First-principles data

Q: What does PET-OMat-S (machine-learned potential) give for NaCl-type magnesium selenide (-2% [111] uniaxial strain)?
A: The total energy per atom referenced to zero strain is 2.744 meV per atom and the σ$_{uniaxial}$ (tensile > 0) is -2.081 GPa.

Task: estimate the rev-vdW-DF2 result for Al$_{2}$NP (R3m) (ε$_{biax}$ = -3.6% in the (0001) plane).
Answer: total energy per atom referenced to zero strain 27.70 meV per atom and mean in-plane stress σ$_{∥}$ (positive = tensile) -8.511 GPa

Q: What does rVV10 give for 1T-tin diselenide (+1.5% [1$\bar{1}$00] uniaxial strain)?
A: The total energy per atom referenced to zero strain is 1.401 meV per atom and the σ$_{uniaxial}$ (tensile > 0) is 1.100 GPa.

Task: estimate the r2SCAN+D3(BJ) result for wurtzite zinc oxide (-0.5% [1$\bar{1}$00] uniaxial strain).
Answer: total energy per atom referenced to zero strain 0.105 meV per atom and σ$_{uniaxial}$ (tensile > 0) -0.572 GPa

Q: What does PET-MAD-S 1.6 (machine-learned potential) give for antifluorite lithium oxide (+1% [001] uniaxial strain)?
A: The total energy per atom referenced to zero strain is 0.607 meV per atom and the σ$_{uniaxial}$ (tensile > 0) is 2.374 GPa.

Task: estimate the MS1 result for ordered Mg$_{0.5}$Zn$_{0.5}$S (P3m1) (+2% [1$\bar{1}$00] uniaxial strain).
Answer: total energy per atom referenced to zero strain 2.397 meV per atom and σ$_{uniaxial}$ (tensile > 0) 1.757 GPa

Task: estimate the DFT-LDA result for ZrSn2S4Se2 (Cm) (+1.5% biaxial strain in the (010) plane, other dimensions held).
Answer: total energy per atom referenced to zero strain 2.612 meV per atom and mean in-plane stress σ$_{∥}$ (positive = tensile) 1.166 GPa

Q: What does optB86b-vdW give for PtN2 (Pa-3) (+1.5% uniaxial strain along [001])?
A: The total energy per atom referenced to zero strain is 4.324 meV per atom and the σ$_{uniaxial}$ (tensile > 0) is 9.948 GPa.